Calculated properties

Compound & Symmetry & Case & Method & Remark & Result \\
\hline
reaction Al(CH3CH(CH2)CH3)3* → Al(CH3CH(CH2)CH3)2* + CH3CH(CH2)CH3* on Al-terminated RuAl(100) precovered with 6.2 CO per nm² & - & 1.61 nm² cell & optB88-vdW//rev-vdW-DF2 & the same calculation in rev-vdW-DF2 missed its lab check on clean surfaces' barriers; the barrier may be far too high, as the path may not begin at the reactant's lowest pose; the layer rearranges into a higher form than its reference, and a lower one may exist; the clean surface was searched harder than the layer; only an estimate, as no saddle converged; it binds differently on the clean surface & difference in gas-referenced transition-state energy between the covered and clean surfaces (covered − clean) 0.59 eV \\
the reaction CH3CH2CH2C* → CH3CH2CHC* + H* on Al/Cu-terminated θ-CuAl2(101) & - & - & optB88-vdW//rev-vdW-DF2 & the same calculation in rev-vdW-DF2 missed its lab check & transition-state energy relative to the adsorbed reactant 1.00 eV \\
pristine (111) facet of Rh & - & ordered monolayer of the amine C6H7N (R-NH2 → RNH2*, R = phenyl), 4.02 molecules per nm², 2 per cell & optB88-vdW on rev-vdW-DF2 geometries & this kind of calculation missed its lab check; such changes were mostly too negative; noisy by about 0.05 eV & work function difference (coated minus uncoated) -2.43 eV \\
amorphous HfO2 on monolayer WSe2 & - & O atom (bonded to 4 Hf at 2.13 to 2.35 Å; 2.1 Å from the defect's centre; 6.3 Å into the amorphous HfO2 from the interface) at an O vacancy (charge +2; 4.2 Å into the amorphous HfO2 from the interface) in a stack & HSE06 ΔSCF on HSE06+D3(BJ) geometries & atoms' shifts narrowly missed their lab check; one small model of the interface; atoms move off their sites & O 1s core-level shift with respect to the mean binding energy in the interior of a-HfO2 without the defect 0.55 eV \\
amorphous In-Ga-Zn oxide (In:Ga:Zn = 2:3:1) & - & Ga atom (neighbours O at 1.88, 1.96, 1.97 and 1.98 Å; H at 1.66 Å; nearest metal Zn at 2.91 Å; 1.66 Å from the defect) at an O vacancy holding one H (charge +1; as H on metal; the missing O was bonded to 1 In, 2 Ga and 1 Zn; nearest metals Ga at 2.0 Å, Zn at 2.1 Å, In at 2.3 Å, Ga at 2.4 Å and Ga at 3.4 Å) & r2SCAN & not checked against measurements; a learned potential made the glass; includes a lasting rearrangement of the glass; without the cell's charged background, about 0.2 eV higher per unit of positive charge; with the core hole its sign may differ & Ga 1s binding energy shift in the initial-state approximation, relative to the Ga mean in the pristine film 0.23 eV; initial-state Ga 1s core-level binding energy shift relative to the same atom in the defect-free structure -0.01 eV \\
amorphous ternary oxide containing indium and gallium in a mole ratio of 2 to 1 & - & O atom (bonded to 2 In and 1 Ga; 2.89 Å from the defect) at an O vacancy (charge 0; the missing O was bonded to 2 In and 1 Ga; nearest metals Ga at 1.6 Å, In at 2.0 Å, In at 2.6 Å, In at 3.1 Å and In at 3.4 Å) & r2SCAN & such values missed their lab check; a learned potential made the glass & ¹⁷O NMR quadrupolar coupling parameter C_Q 6.09 MHz; electric field gradient asymmetry parameter 0.08 \\
amorphous SiO2 with 4.1 F/nm² & - & etch step (*O)SiF3 + CF3(g) → *O• + SiF3(CF3)(g) (CF3• breaking the last Si-O back bond, from the Si side; once the site has reacted with 2 HF), at a site where one Si atom starts bonded to F at 1.56, F at 1.57, F at 1.57, O at 1.60 Å, 1.45 nm² cell & r²SCAN+rVV10 & not checked against measurements; one patch of a glass that a learned potential made; one site of one small amorphous model; the surface is metastable, as it has a lower form & adsorption energy of the unreacted molecule (negative = exothermic) -0.28 eV; ΔE (separated reactants → separated products, best site) 2.85 eV \\
HfZrO4 & Pc & Ta on Hf's site next to interstitial H, polar orthorhombic phase, Hf and Zr in alternate (001) planes, charge -1, spin 1/2, about C1 symmetry, nucleus: O with 2 Zr at 2.05 to 2.16 Å, 1 Hf at 2.06 Å and 1 Ta at 2.75 Å, 2.75 Å from the atom with the most spin & PBEsol on HSE06 geometries & - & Fermi contact hyperfine coupling a_iso of ¹⁷O -10.1 MHz; uniaxial hyperfine constant b of the oxygen-17 nucleus (A∥ = a + 2b) -0.69 MHz; ¹⁷O NQCC -1.17 MHz; site spin magnetisation (Voronoi-cell integration) 0.010 electrons \\
cubic CdTe & - & K_Cd defect & r²SCAN+rVV10 with HSE06 band edges & a further charge may be stable; this method missed its lab check & max. stable charge state q 0.00 e; lowest charge state that is stable -1 e \\
periclase (MgO) & - & N_O–H_i, charge +1, spin 1/2, about Cs symmetry & HSE06 & - & net spin magnetization summed over all H sites 0.04 electrons; net spin magnetization summed over all Mg sites 0.02 electrons; net spin magnetization summed over all N sites 0.69 electrons; net spin magnetization summed over all O sites 0.25 electrons \\
O vacancy with added H near the amorphous HfO2/amorphous SiO2 interface & - & 2.0 Å into the amorphous HfO2 from interface 1 & HISS & one site in one model; the defect moves or rebonds away from this site; a lower structure may be missing; the passivant doesn't stay bonded at the defect; a nearby site is lower; a lower state of another sort isn't counted; includes a wider rearrangement of the stack; not checked against measurements & H binding energy with EF at the valence band edge of a-HfO2 (free-atom reference, positive = bound) 5.12 eV \\
alpha-Al2O3 & R-3c & Ga_Al–V_O, net spin 0 μB at charge +2 and 1 μB at charge +1, in a metastable form at charge +2 & r2SCAN & one charge is never the lowest (negative U); such barriers missed their lab check, and real ones can be far lower & classical activation energy for electron capture at charge +2, from the CC diagram 2.21 eV; non-radiative electron-capture barrier by Marcus theory, starting from charge state +2 1.78 eV; classical hole trapping barrier from configuration-coordinate potential energy curves, defect charge +1 before capture 0.12 eV; Eb (Marcus), hole capture, q = +1 0.10 eV \\
polar orthorhombic (Pca21) HfO2 with Sc on 6.25% of the cation sites and compensating vacancies on 1.56% of the O sites & - & (111) film at 0% biaxial strain, one quasi-random Hf30Sc2O63 cell, lowest unconstrained path found for polarization reversal in 32 formula units & LDA & not checked against measurements & ferroelectric switching energy barrier 42.8 meV per formula unit \\
clean m-ZrO2(-111) & - & F atom (bonded to 3 Zr of the surface) of reacted CF2 (split into CF (on O and Zr) and F (on Zr)), coverage 0.75 per nm² & HSE06 ΔSCF on r²SCAN+rVV10 geometries & its lab check passed, but had no case like this; other products may be lower & F 1s binding energy (referenced to the vacuum level of the adsorbate-free surface, calibrated to one measured line) 688.91 eV \\
elementary step Ru(acac)3* → Ru(acac)2* + acac* on Ru(0001) with 5.7 CO nm⁻² preadsorbed & - & 1.59 nm² cell, acac: acetylacetonate & harmonic transition-state theory on r²SCAN+rVV10//rev-vdW-DF2 & the same calculation in rev-vdW-DF2 missed its lab check on clean surfaces' barriers; the path may rise further; any barrier to entering the layer is left out; only an estimate, as no saddle converged; may be too fast, as any rise to the separated fragments isn't counted & common logarithm of the reaction probability per surface collision from the gas phase at 300 °C, layer blocking not included 0.0 \\
amorphous oxide with a metal composition of In:Ga:Zn = 1:3:2 & - & Ga atom (with a share of the trapped electrons; neighbours O at 1.90, 1.91 and 1.96 Å; nearest metal Zn at 2.43 Å; 1.75 Å from the defect) at an O vacancy with one H 3.9 Å away (charge -1; as H on metal; the missing O was bonded to 2 Ga and 1 Zn; the metals nearest to the vacant site are Zn at 1.2 Å, Ga at 1.8 Å, Ga at 2.2 Å, Zn at 3.1 Å and Zn at 3.6 Å) & r2SCAN & such values missed their lab check; a learned potential made the glass; metals trap two of the electrons, and in HSE06 such forms are almost never as stable as charge +1; includes a lasting rearrangement of the glass & ⁷¹Ga QCC (C_Q) -29.6 MHz; electric field gradient asymmetry parameter 0.46 \\
NbN & Fm-3m & under a constant hydrostatic pressure of 8 GPa, in tension along [111], other stresses relaxed, stress and strain counted from the hydrostatic state & r2SCAN & in r2SCAN the structure is unstable, or nearly so, even before it's strained & ΔV/V0 at 1% tensile strain 0.2 %; ΔV/V0 at 2.5% tensile strain 0.4 %; ΔV/V0 at 5% tensile strain 1.0 %; ΔV/V0 at 7.5% tensile strain 1.5 %; ΔV/V0 at 10% tensile strain 1.9 %; ΔV/V0 at 10.6% tensile strain 2.0 % \\
Nb in place of one Al atom 5.7 Å below the Al-terminated NiAl(100) surface & - & - & r²SCAN+rVV10 on rescaled rev-vdW-DF2 geometries & the same calculation in rev-vdW-DF2 missed its lab check on pure metals; the clean slab may be magnetic & ΔE_sub (Nb from Nb(s), Al to Al(s)) 1.82 eV \\
hexagonal La2O3 & P-3m1 & Au_La defect & DD-RSH-CAM & a further charge may be stable & lowest charge state that is stable -4 e \\
gaseous MnCp(CO)(NH3) & - & name: ammine(carbonyl)(cyclopentadienyl)manganese & G0W0@ωB97X-D3(BJ)//ωB97X-D3(BJ) & not checked against measurements; a ground state's spin is unsure & EB of occupied level 25 (numbered from the HOMO, degenerate levels grouped) 32.3 eV \\
gaseous CrCpF & - & name: (cyclopentadienyl)fluorochromium & binary-encounter-Bethe (BEB) theory on Hartree-Fock orbitals with an ωB97M-V threshold & not checked against measurements & Maxwellian-averaged ionization rate coefficient at an electron temperature of 2 eV 5.6e-16 m³/s; Maxwellian-averaged ionization rate coefficient at an electron temperature of 3 eV 3.4e-15 m³/s; Maxwellian-averaged ionization rate coefficient at an electron temperature of 5 eV 1.9e-14 m³/s; Maxwellian-averaged ionization rate coefficient at an electron temperature of 10 eV 9.4e-14 m³/s \\
4H-SiC & - & As_Si–B_C, 4H polytype, charge +1, spin 1/2, on the quasi-cubic site of C and the quasi-cubic site of Si, about C1 symmetry, nucleus: Si with 3 C at 1.87 to 1.90 Å and 1 B at 2.00 Å, 2.0 Å from the atom with the most spin & r²SCAN on HSE06 geometries & probably depends on the cell's size; the isotropic part lacks core polarization & ²⁹Si isotropic hf coupling (Axx + Ayy + Azz)/3 -3.06 MHz; b(²⁹Si) (A∥ = a + 2b) -12.3 MHz \\
an extra Sn atom in amorphous Si2N2O & - & charge 0, mean over cells' lowest sites & PBEsol on r²SCAN geometries & not checked against measurements; a learned potential made the glass; the guest binds to a flaw of the glass in some cells & solution energy relative to bulk Sn 1.35 eV; insertion energy relative to an isolated Sn atom -2.22 eV \\
amorphous Ga-Zn oxide (Ga:Zn = 1:1) & - & O atom (bonded to 2 Ga and 2 Zn; 3.82 Å from the defect) at interstitial H (charge -1; as a hydroxyl; nearest metals Zn at 2.2 Å, Zn at 2.5 Å, Ga at 2.7 Å, Ga at 2.8 Å and Ga at 3.0 Å) & HSE06 on r²SCAN geometries & such values missed their lab check; a learned potential made the glass; metals trap two of the electrons & ¹⁷O NMR quadrupolar coupling parameter C_Q 3.55 MHz \\